Computed values

1. substitutional Br on one Si site 4.4 Å below the Si-terminated C54-TiSi₂(111) surface, axes a < b < c: rev-vdW-DF2 (remark: the clean surface is partly reconstructed) perpendicular height of bromine measured from the outermost atoms of the clean surface -4.35 Å, deviation of the bromine atom from the regular lattice position 0.06 Å, r(Br–nearest Ti) 2.56 Å, r(Br–nearest Si) 2.73 Å, Bader effective charge of Br -0.72 e, max. host atom displacement 0.35 Å